Calculated properties

When BaZrSi2O7 [C2, monoclinic] is calculated with DFT-r2SCAN, the elastic constant (C44) is 90.7 GPa, the elastic constant (C55) is 82.9 GPa, the elastic constant (C66) is 46.5 GPa, the elastic constant (C15) is -10.0 GPa, the elastic constant (C25) is 43.0 GPa and the elastic constant (C35) is 13.0 GPa.

When Ca2La3Ru [Immm] is calculated with DFT-r2SCAN, the elastic constant (C11) is 41.5 GPa, the elastic constant (C12) is 17.8 GPa, the elastic constant (C13) is 7.7 GPa, the elastic constant (C22) is 46.5 GPa, the elastic constant (C23) is 12.3 GPa and the elastic constant (C33) is 33.4 GPa.

When SrLaAgSn [F-43m, cubic] is calculated with DFT-r2SCAN, the elastic constant (C11) is 74.3 GPa, the elastic constant (C12) is 31.7 GPa and the elastic constant (C44) is 24.9 GPa.

We ran DFT-r2SCAN on Y2Zn3Si [Pmc21] and found that its elastic constant (C44) is 71.5 GPa, its elastic constant (C55) is 70.4 GPa and its elastic constant (C66) is 66.4 GPa.

We ran DFT-r2SCAN on CuAuSe4 [P21/m, monoclinic] and found that its elastic constant (C44) is 26.5 GPa, its elastic constant (C55) is 22.8 GPa, its elastic constant (C66) is 26.2 GPa, its elastic constant (C15) is 1.2 GPa, its elastic constant (C25) is 2.3 GPa and its elastic constant (C35) is 14.6 GPa.

We ran DFT-r2SCAN on Nb5O9 [P-1, triclinic] and found that its elastic constant (C45) is 2.4 GPa, its elastic constant (C46) is 17.4 GPa and its elastic constant (C56) is 25.8 GPa.

We ran DFT-r2SCAN on K2Cu3Ge5O14 [P-1] and found that its elastic constant (C45) is -7.1 GPa, its elastic constant (C46) is 0.9 GPa and its elastic constant (C56) is -12.8 GPa.

We ran r²SCAN+rVV10 on ordered AlSb0.75As0.25 [P-43m, cubic] and found that its elastic constant (C11) is 93.2 GPa, its elastic constant (C12) is 45.2 GPa and its elastic constant (C44) is 44.3 GPa.